Computed values

[r2SCAN] O1 Pb1 Yb3 [Pm-3m], substitutional Sc impurity at the Yb site (ScYb), 8.33% Sc (remark: doubtful): cell parameter a = 4.755 Å, average distance from the dopant site to its 2 nearest neighbors = 2.237 Å, relative change in mean atomic volume = -2.082 %
[r2SCAN+SOC] Ag6 Pt7 [R-3m], (10-11) surface, 13.5 Å film (remark: doubtful: it includes the strain energy of another functional's geometry): γ_surf = 1.41 J/m2
[PET-MAD-S 1.6 (machine-learned potential)] PtSbAs [P213] (remark: without LO-TO splitting): highest optical phonon frequency at Γ = 240 cm-1
[mBEEF] Ga1 Mg1 Ru1 [Amm2], (100) surface, 6.3 Å film (remark: doubtful: it includes the strain energy of another functional's geometry): γ_surf = 1.44 J/m2
[r2SCAN] Al1 Ga1 N3 Sc1 [Cmc2_1], neutral interstitial Sc (Sc_i), 24-atom cell, from the pure elements: ΔEf = 4.53 eV
[DD-RSH-CAM] Ni1 O6 Y2 Zn1 [R-3], substitutional Cd impurity at the Zn site (CdZn), 1 in 4: calculated largest energy gap near the Fermi level = 3.120 eV, calculated energy separation between the highest filled and lowest empty states = 3.120 eV
[r2SCAN] As2 Ba2 Hg1 [Cmc2_1]: CBM effective mass = 0.13 m_0
[PBEsol] Al2 Co2 Cu2 Hf1 Ti1 [P-4m2], neutral Al-site vacancy (VAl) (14-fold site), 32-atom cell: DOS within ~0.4 eV of EF = 0.698 states/eV per atom
[mBEEF] Ca1 Ge1 Pt1 [P2_1/c], (001) surface, 3.5 Å film: vacuum work function = 3.68 eV
[HSE06] tin dichloride [C2/m], neutral Sn-site vacancy (VSn) (5-fold site), 27-atom cell, Cl-rich (remark: doubtful: it includes the strain energy of another functional's geometry): ΔEf = -2.38 eV
[PBEsol] Hf1 Zn8 [I4/mmm]: bulk modulus = 103 GPa
[PBEsol] Si4 Ta3 Zr2 [P2_1/c]: V/N = 16.2 Å^3/atom
[r2SCAN] Al1 Fe1 Mn1 Nb1 [F-43m], substitutional vanadium impurity at the Nb site, 1 in 8 (remark: doubtful): cell parameter a = 6.129 Å, average distance from the dopant site to its 8 nearest neighbors = 2.600 Å, relative change in mean atomic volume = -0.721 %
[PBEsol] Cl1 O4 P1 Sn2 [Ama2], substitutional As impurity at the O site (AsO) (site 3 of 3), 1 in 24: net μ_spin per cell = 1 Bohr magnetons, maximum local spin moment = 0.261 Bohr magnetons
[HSE06] Ca1 Ni2 S12 Sr7 [R32]: calculated energy gap = 1.14 eV
[PBEsol] L21-TiNi2Al, substitutional Si impurity at the Al site (SiAl), 1 in 8: substitution energy E_sub = -0.23 eV
[HSE06] L12 CrPt3, substitutional Pd impurity at the Cr site (PdCr), 1 in 8: DOS within ~0.4 eV of EF = 0.840 states/eV per atom, DOS spin polarization near EF = 21.30 %, net μ_spin per cell = 25.28 Bohr magnetons, maximum local spin moment = 3.516 Bohr magnetons
[r2SCAN] Ti8N3O2 [C2/m], (110) surface, 10.1 Å film (remark: doubtful: it includes the strain energy of another functional's geometry): γ_surf = 2.12 J/m2
[r2SCAN] Pt8Te [I4/mmm], neutral Pt vacancy (next to 11 Pt and 1 Te), 27-atom cell: DOS within ~0.4 eV of EF = 0.882 states/eV per atom
[vdW-DF-cx] Co5 Ir1 Sc6 [Cmmm], (010) surface, 13.1 Å film (remark: doubtful): vacuum work function = 3.47 eV
[r2SCAN] S1 Se4 Sn5 [I4/mmm], (100) surface, 6.3 Å film: γ_surf = 0.45 J/m2
[AM05] Ba1 Co1 La2 [P-3m1], (11-20) surface, 10.1 Å film: vacuum work function = 1.56 eV
[MACE-MPA-0 (machine-learned potential)] Co1 Os3 V4 [Im-3m]: E_form = -0.20 eV atom⁻¹
[LDA] As8 Hf3 Y5 [R-3m]: DOS within ~0.4 eV of EF = 0.320 states/eV per atom